{"formula": "tin(IV) oxide", "sg": "Fd-3m", "case": "(001) face, 9.0 Å thick film", "xc": "rigid-ion Morse (force field)", "surface energy γ [J m⁻²]": 1.31}
{"formula": "YbRu2Ge2", "sg": "I4/mmm", "case": "(100) surface, 4.2 Å film", "xc": "r2SCAN", "surface energy γ [J m⁻²]": 1.85}
{"formula": "TiRh", "sg": "Cmcm", "case": "(010) face, 9.3 Å thick film", "xc": "HSE06", "remark": "doubtful: it includes the strain energy of another functional's geometry", "surface energy γ [J m⁻²]": 1.94}
{"formula": "Pt5Ni4", "sg": "C2/m", "case": "(001) face, 7.6 Å thick film", "xc": "MEAM (force field)", "surface energy γ [J m⁻²]": 1.84}
{"formula": "Mg2Pd4In3", "sg": "P-3m1", "case": "(11-20) face, 4.5 Å thick film", "xc": "SevenNet-0 (machine-learned potential)", "surface energy γ [J m⁻²]": 0.75}
{"formula": "Ca2AsH", "sg": "P4/nmm", "case": "(100) face, 8.7 Å thick film", "xc": "LDA", "remark": "doubtful: it includes the strain energy of another functional's geometry", "surface energy γ [J m⁻²]": 0.77}
{"formula": "SrAl2", "sg": "P6/mmm", "case": "(11-20) face, 13.9 Å thick film", "xc": "PET-OMat-S (machine-learned potential)", "surface energy γ [J m⁻²]": 0.97}
{"formula": "Ga3Al2P3Sb2", "sg": "R3m", "case": "(11-20) surface, 6.1 Å film", "xc": "LDA", "remark": "doubtful: it includes the strain energy of another functional's geometry", "surface energy γ [J m⁻²]": 0.79}